Calculated properties

Calculations on cubic NiCu₃ intermetallic [No. 221] with DFT (r2SCAN) yield a theoretical VBM–CBM gap of 0.0 eV. In experiments on Cu0.75Ni0.25 (alloy, Fm-3m), the band gap is 0 eV (metallic, no gap).
Calculations on orthorhombic Ta₄W₃Ru intermetallic [No. 47] with DFT (r2SCAN) yield a ΔE_f of -0.2 eV atom⁻¹.